[SCAN] AlGeLaO6Sr (space group #146), hydrogen in an interstitial position (remark: in a cell of 20 atoms): H–host binding energy for a single guest atom = -2.83 eV, lattice volume expansion due to a single hydrogen interstitial = 16.2 Å^3
[r2SCAN] AcC2Ni (space group #76): volume = 14.9 Å³/atom
[RPBE against the same mixture relaxed again] As13Ho14Si4 (space group #164), compare: mixture: energy above the competing-phase mixture (RPBE) = 35 meV per atom
[r2SCAN] PdPt2Sn (space group #123): theoretical density = 15.79 g/cm^3, energy above the convex hull of competing phases = -5 meV per atom, cohesive energy = 5.13 eV atom⁻¹, total density of states (TDOS) at EF = 0.20 per eV per atom
[r2SCAN+rVV10] InSe2Y (space group #166): volume = 28.1 Å³/atom
[r2SCAN+rVV10] La4Pb8S22V5 (space group #2): G-modulus = 23 GPa, E-modulus = 60 GPa
[G0W0 with spin-orbit coupling] Hg3S2Se4Zn3 (space group #122): calculated VBM–CBM gap = 1.20 eV
[r2SCAN] Ca3PbSe4 (space group #13): magnetic moment = 0.00 μB per atom
[evGW0 from r2SCAN] F12HgLi2Sn2 (space group #148): smallest direct gap from eigenvalue self-consistent GW0 = 7.58 eV
[r2SCAN+U] Na2NiIrO6 (space group R3): theoretical density = 5.65 g/cm^3, energy above the convex hull of competing phases = 48 meV per atom
[r2SCAN+rVV10] CuRhSr2 (space group #160): formation enthalpy = -0.18 eV atom⁻¹
[RPBE] Ac6PdI10 (space group P-1), (001) surface (remark: relaxed again to a volume 21% larger than its try's): RPBE adsorption energy of H = -0.26 eV